Q: What does r2SCAN+rVV10 give for Ba₅SnBi₂ (#62)?
A: The energy of formation is -1.03 eV/atom.

Task: estimate the r²SCAN result for Fe₃Co₅ (#107).
Answer: interband ε2 (0.5 eV) 35, interband ε2 (0.75 eV) 23, interband ε2 (1 eV) 18, interband ε2 (1.25 eV) 14, interband ε2 (1.5 eV) 16 and interband ε2 (2 eV) 17

Task: estimate the r²SCAN result for LaMgRh (#62).
Answer: interband ε2 (3 eV) 15 and interband ε2 (5 eV) 5.9

Task: estimate the r²SCAN result for Mn4Si7 (P-4c2).
Answer: hole mass (in the ab plane) 3.5 m_e and hole mass (along c) 4.6 m_e

Task: estimate the r2SCAN+rVV10 result for Gd₁₀C₄Cl₁₇ (#2).
Answer: volume 25.2 Å³/atom

Task: estimate the r²SCAN result for BaAg6Sb2 (P4/mmm).
Answer: electrons per atom (filled shells, Ba 5p) 6.0, band centre from the Fermi level (filled shells, Ba 5p) -14.13 eV, electrons per atom (filled shells, Ag 4d) 9.9, band centre from the Fermi level (filled shells, Ag 4d) -4.78 eV, electrons per atom (filled shells, Sb 5s) 1.8 and band centre from the Fermi level (filled shells, Sb 5s) -9.36 eV

Q: What does r²SCAN give for Sc₈GeP₃Se₄ (#166)?
A: The reflectance (450 nm) is 32 %, the reflectance (550 nm) is 33 %, the reflectance (633 nm) is 34 % and the reflectance (650 nm) is 34 %.

Q: What does r²SCAN give for CaPuO₄ (#166)?
A: The electron mass (in the ab plane) is 15 m_e and the electron mass (along c) is 4.0 m_e.

Task: estimate the r²SCAN result for LaCo3Si2 (P6/mmm).
Answer: nearest neighbours (Co–Si) 2.31 Å and nearest neighbours (La–Si) 3.09 Å

Q: What does r²SCAN give for Ca₂ZrNbN₄ (#10)?
A: The reflectance (450 nm) is 32 %, the reflectance (550 nm) is 23 %, the reflectance (633 nm) is 15 % and the reflectance (650 nm) is 14 %.

Task: estimate the r²SCAN result for CoZn₂Al₆ (#189).
Answer: net moment 0.05 μB/atom

Q: What does r2SCAN+SOC give for lithium zinc orthophosphate (LiZnPO₄) (#146)?
A: The valence spin splitting is 0.00 meV and the conduction spin splitting is 0.00 meV.

Q: What does r²SCAN give for CaY2Mg (P4mm)?
A: The volume is 32.8 Å³/atom.

Q: What does r²SCAN give for V5Mo2Al2 (P-1)?
A: The states at the Fermi level per eV per atom of its element (V 3d) is 1.04, the states at the Fermi level per eV per atom of its element (Mo 4d) is 0.47 and the states at the Fermi level per eV per atom of its element (Al 3p) is 0.19.

Task: estimate the r2SCAN+rVV10 result for AgCuSb₂Se₄ (#5).
Answer: states at Fermi level with spin-orbit coupling 0.02 per eV per atom

Q: What does r²SCAN give for LaAlGe₂O₇ (#14)?
A: The mean electron mass is 0.44 m_e.

Task: estimate the HSE06 result for Na₃Y₂ScSe₆ (#12).
Answer: theoretical band gap 2.50 eV

Q: What does r²SCAN give for HfCu₂Zn₁₀ (#69)?
A: The nearest neighbours (Cu–Zn) is 2.47 Å, the nearest neighbours (Zn–Zn) is 2.49 Å and the nearest neighbours (Hf–Zn) is 2.98 Å.

Task: estimate the HSE06 result for Cs₄TiS₄ (#137).
Answer: theoretical band gap 3.66 eV

Task: estimate the r2SCAN+rVV10 result for Sr₂As (#139).
Answer: electrons outside the atoms per formula unit 0.28

Q: What does r²SCAN give for TiNi₄Ir (#216)?
A: The site moments (Ti) is -0.28 μB, the site moments (Ni) is 0.46 μB and the site moments (Ir) is 0.36 μB.

Task: estimate the r²SCAN result for Sr₂ZnSbO₆ (#148).
Answer: quadrupole coupling size (Zn) 0.738 MHz, highest NQR line (Zn) 0.221 MHz, field gradient Vzz (Sb) 1.15 ×10²¹ V/m², field gradient's asymmetry (Sb) 0.00, quadrupole coupling size (Sb) 15.1 MHz and highest NQR line (Sb) 4.54 MHz

Q: What does r²SCAN give for Mn₃CoRh₁₂ (#123)?
A: The electrons per atom (filled shells, Mn 3d) is 5.5, the band centre from the Fermi level (filled shells, Mn 3d) is -2.85 eV, the electrons per atom (filled shells, Co 3d) is 7.5, the band centre from the Fermi level (filled shells, Co 3d) is -3.04 eV, the electrons per atom (filled shells, Rh 4d) is 8.3 and the band centre from the Fermi level (filled shells, Rh 4d) is -2.88 eV.

Q: What does r²SCAN give for Mg4Zr5 (I4/mmm)?
A: The log moment slope with log volume is 2.14 and the hydrostatic bulk modulus is 65.8 GPa.